Simulation summary

Li<sub>2</sub>Fe<sub>3</sub>O<sub>5</sub> [No. 63] / r2SCAN+U / computed band gap 1.19 eV
ScNi<sub>4</sub>Si<sub>2</sub> [No. 136], (201)-oriented surface, non-spin-polarized / r²SCAN / surface energy 2.08 J/m2
cubic potassium dysprosium fluoride K3DyF6 [#225] / HSE (remark: 4f levels left out) / computed least direct gap 7.93 eV / computed band gap with spin-orbit coupling 7.85 eV
CaCuZnMnSe4 [Pc] / r²SCAN / net magnetic moment 0.50 μB/atom
SrSn2 [R-3m] / r2SCAN+rVV10 / density 5.44 g/cm³ / energy above competing phases 5 meV/atom / cohesive energy 3.58 eV/atom / states at Fermi level 0.09 per eV per atom
yttrium scandate (YScO<sub>3</sub>) [No. 161] / diffusion Monte Carlo on cohesion (with LDA's fixed nodes, against r2SCAN) / correction by diffusion Monte Carlo to the cohesive energy -0.06 eV per atom
Ti<sub>3</sub>MoN<sub>5</sub> [No. 12] / r²SCAN / formation energy -1.46 eV/atom
Cr<sub>6</sub>Pt [No. 123] / r²SCAN / volume 13.4 Å³/atom
In<sub>3</sub>Al<sub>2</sub>N<sub>5</sub> [No. 36] / r²SCAN / computed band gap 1.60 eV; vs experiment: Al0.40In0.60N (alloy, P63mc): optical gap 2.3 eV (film, 298 K, apparent gap, high residual carrier concentration, optical transmittance)
Na<sub>2</sub>MgMn<sub>2</sub>P<sub>2</sub>F<sub>2</sub> [No. 139] / HSEsol / formation energy -1.67 eV/atom
LaVAl<sub>2</sub> [No. 166], non-spin-polarized / r²SCAN / formation energy -0.22 eV/atom
CrRu<sub>3</sub> [No. 194] / r²SCAN / formation energy 0.04 eV/atom
Sc<sub>4</sub>Sb<sub>2</sub>S<sub>9</sub> [No. 12] / r2SCAN+rVV10 / computed band gap 0.94 eV
Ga<sub>3</sub>AlO<sub>6</sub> [No. 2] / r²SCAN / shear modulus 88 GPa / Young's modulus 228 GPa
InAlSi<sub>2</sub>S<sub>6</sub> [No. 140] / r²SCAN / shear modulus 11 GPa / Young's modulus 27 GPa
SrInO<sub>2</sub>(NO<sub>2</sub>) [No. 59] / r²SCAN / net magnetic moment 0.00 μB/atom
TiSi2N4 [Pnma] / r²SCAN / density 3.79 g/cm³ / cohesive energy 6.00 eV/atom
orthorhombic chromium zinc boride Cr3ZnB [#63] / r²SCAN / volume 11.3 Å³/atom
Rb3AsSe4 [Pnma], start: r²SCAN / derived from DFT (r2SCAN) / band gap of the r2SCAN run from which G0W0 starts 1.72 eV
CaMn<sub>3</sub>Ge [No. 129] / r²SCAN / density 4.95 g/cm³ / energy above competing phases 17 meV/atom / cohesive energy 3.48 eV/atom / states at Fermi level 0.05 per eV per atom
LiBa<sub>4</sub>MnW<sub>2</sub>O<sub>12</sub> [No. 156], element: Mn / PBEsol+U+V / mean U by linear response 6.90 eV / mean V to the ligands by linear response 1.22 eV / d share of the valence-band top by PBEsol+U+V 12 %
Cs<sub>2</sub>KFeF<sub>6</sub> [No. 225] / r2SCAN+U (remark: the magnetic order is undecided) / largest atomic moment 4.10 μB / magnetisation 0.32 T / lead of parallel spins over the best other order 0.0 meV per magnetic atom
ZrVO<sub>3</sub> [No. 161], double counting: following, bands: r2scan, kelvin: 600 / r2SCAN+DMFT at 600 K, paramagnetic / paramagnet's largest lasting local moment along one axis by DMFT 2.87 μB
Hf<sub>3</sub>Co<sub>4</sub>Al [No. 123] / r²SCAN / bulk modulus 160 GPa